{"formula": "In2TeSe", "case": "sheet, -2% uniaxial strain in its plane, at right angles to a shortest lattice vector", "xc": "GGA-PBEsol", "mean nearest-neighbour distance [angstrom]": 2.721, "separation of the outermost nuclei along the surface normal [angstrom]": 5.466, "shortest center-to-vertex distance in the Te coordination polyhedron [angstrom]": 2.795, "longest Te–neighbour distance in the first coordination sphere [angstrom]": 2.801, "transverse in-plane strain ε_trans [%]": 0.583}
{"formula": "MgZnSn2O6", "sg": "R3", "case": "+1% biaxial strain in the (11-20) plane", "xc": "GGA-PBE", "theoretical min. direct gap [eV]": 1.862}